DFT results

Crystal & Space group & Method & Result \\
\hline
GeNa₂Se₄Zn & Pc & DFT-PBEsol & GH 10.83 GPa; VRH-averaged elastic modulus E 27.69 GPa; largest normal-mode wavenumber at the simulation cell's Brillouin-zone center 290.5 cm⁻¹; Poisson's ratio (Hill) 0.278; polycrystalline longitudinal elastic wave velocity vl 2.927 km s⁻¹; vt (polycrystal) 1.622 km s⁻¹ \\
CHf₂N₂Ti & I4/mmm & DFT-r2SCAN & volume per atom 11 A^3/atom \\
AuPd₂ & Immm & DFT-r2SCAN & electrical resistivity at 300 K 8 μΩ cm \\
Zr6InAl & Pm-3 & rev-vdW-DF2 & ΔHf -0.2 eV atom⁻¹ \\